Q: What does r²SCAN, static, by perturbation theory give for RbWO3F (space group Cm)?
A: The powder-averaged static SHG coefficient is 10.90 pm/V and the max. static d_eff (all polarizations parallel) is 18.13 pm/V.

Q: What does r²SCAN, static, by perturbation theory give for AgZnAsO4 (space group I-4)?
A: The powder-averaged static SHG coefficient is 1.69 pm/V and the max. static d_eff (all polarizations parallel) is 2.30 pm/V.

Q: What does r²SCAN, static, by perturbation theory give for KSb(BF4)F3 (space group R3m)?
A: The powder-averaged static SHG coefficient is 0.60 pm/V and the max. static d_eff (all polarizations parallel) is 1.23 pm/V.

Q: What does r²SCAN, static, by perturbation theory give for KAlHF3 (space group P4bm)?
A: The powder-averaged static SHG coefficient is 0.59 pm/V and the max. static d_eff (all polarizations parallel) is 0.71 pm/V.

Q: What does r²SCAN, static, by perturbation theory give for NbOCl2 (space group C2)?
A: The powder-averaged static SHG coefficient is 10.32 pm/V and the max. static d_eff (all polarizations parallel) is 24.95 pm/V.

Task: estimate the r²SCAN, static, by perturbation theory result for Tl3(HPO3)(OH) (space group R3).
Answer: powder-averaged static SHG coefficient 6.87 pm/V and max. static d_eff (all polarizations parallel) 9.07 pm/V

Q: What does r²SCAN, static, by perturbation theory give for SrMgH4 (space group Cmc21)?
A: The powder-averaged static SHG coefficient is 1.68 pm/V and the max. static d_eff (all polarizations parallel) is 3.85 pm/V.

Task: estimate the r²SCAN, static, by perturbation theory result for Ca2ScNbO6 (space group R3).
Answer: powder-averaged static SHG coefficient 3.20 pm/V and max. static d_eff (all polarizations parallel) 6.14 pm/V

Q: What does r²SCAN, static, by perturbation theory give for Al4SiS4 (space group I-4)?
A: The powder-averaged static SHG coefficient is 11.70 pm/V and the max. static d_eff (all polarizations parallel) is 15.99 pm/V.

Task: estimate the r²SCAN, static, by perturbation theory result for RbNaNb2O6 (space group R3m).
Answer: powder-averaged static SHG coefficient 16.13 pm/V and max. static d_eff (all polarizations parallel) 20.75 pm/V

Task: estimate the r²SCAN, static, by perturbation theory result for NbO2Br (niobium dioxide bromide) (space group Ama2).
Answer: powder-averaged static SHG coefficient 14.92 pm/V and max. static d_eff (all polarizations parallel) 32.85 pm/V

Task: estimate the r²SCAN, static, by perturbation theory result for CsSnIF2 (space group Cm).
Answer: powder-averaged static SHG coefficient 3.66 pm/V and max. static d_eff (all polarizations parallel) 6.41 pm/V